Q: What does RPBE//rev-vdW-DF2 give for the reaction CH3OH* → CH2OH* + H* on Ir(111) precovered with 7.8 CO per nm² (1.03 nm² cell) (remark: not checked against measurements; the layer rearranges into a higher form than its reference, and a lower one may exist)?
A: The reaction energy (each species adsorbed separately) is 0.28 eV.

Q: What does r2SCAN on r2SCAN+rVV10 geometries give for the reaction Si-O + HBr → Si-Br + H-O of one molecule with one Si-O bond in amorphous Hf2Si2O5N2 (lowest found in a search over such bonds) (remark: the same calculation in r2SCAN+rVV10 missed its lab check on reaction energies; a learned potential made the glass; the search is unsure in glasses with a metal; the attacked bond doesn't fully break)?
A: The reaction energy (from the free gas and the empty glass, negative if favourable) is 0.44 eV.

Q: What does r2SCAN+rVV10//rev-vdW-DF2 give for the surface reaction CH3C* → CH2C* + H* over η2-CuAl(001) (Al/Cu termination, b < c < a setting) (remark: not checked against measurements)?
A: The reaction energy (each species adsorbed separately) is 0.75 eV.

Q: What does optB88-vdW//rev-vdW-DF2 give for the reaction HI* → H* + I* on Rh(111) precovered with 2.5 Me-amd per nm² (1.57 nm² cell, Me-amd: N,N'-dimethylacetamidinate) (remark: not checked against measurements)?
A: The reaction energy (each species adsorbed separately) is -1.99 eV.